Computed values

At the SG4 level, Ba2CuAgF12 (barium copper silver fluoride) (C2/m, #12) shows a calculated band gap of 0.00 eV.
At the PBEsol level, Ba4Ca2FeRuSe12 (C2/m) shows an energy of formation of -1.14 eV per atom.
At the MS1 level, a platinum substitutional on palladium (Pt_Pd) in Pd-Ag-Zn compound Pd2AgZn (Fm-3m, #225) (1 in every 16 substituted) (remark: doubtful: it includes the strain energy of another functional's geometry) shows a substitution energy of 0.23 eV.
According to GAM, the (11-20) surface of Hf3TiBi2P2 (P3m1) (3.8 Å film) (remark: doubtful: it includes the strain energy of another functional's geometry) has a surface energy of 0.80 J/m².
At the HISS level, the (10-10) Ga5AlN3As3 surface (P31m, #157) (slab thickness = 10.7 Å) (remark: doubtful: this k-mesh is coarse for a metal) shows an electron affinity of 4.03 eV.
According to MACE-MPA-0 (machine-learned potential), a (010)-oriented surface of Fe-Co-Ni compound Fe2CoNi3 (Cmmm, #65) (slab thickness = 15.7 Å) has a surface energy of 2.60 J/m².
At the HISS level, the (11-20) surface of Mg3Ga (P-6m2) (7.9 Å film) (remark: doubtful) shows a density of states within about 0.2 eV of the Fermi level of 0.296 states/eV per atom.
At the PBEsol level, the (110) SnSeTe surface (Pnma, #62) (slab thickness = 7.8 Å) shows a density of states within about 0.2 eV of the Fermi level of 0.399 states/eV per atom.
According to r2SCAN, the (110) surface of PuSb (Fm-3m) (10.9 Å film) (remark: doubtful: the cell isn't fully relaxed) has a net moment of 2.53 μB per atom.
At the PBEsol level, Cs4TeHI (I4mm, #107) (remark: without LO-TO splitting) shows a top optical phonon of 613 cm⁻¹.
According to PBEsol, Cd substituting for Mn in CsMnTe2 (P-1) (1 in 8) (remark: doubtful: the moment doesn't fit the electron count, so bands are partly filled on this k-mesh) has a net spin moment of the cell of 3.833 μB and a largest spin moment on one atom of 3.546 μB.
According to optB88-vdW, a rhodium substitutional on iridium (Rh_Ir) in Ir4Cu3O12 (iridium copper oxide) (Im-3, #204) (1 in every 8 substituted) has a density of states within about 0.4 eV of the Fermi level of 0.760 states/eV per atom and a largest spin moment on one atom of 0.004 μB.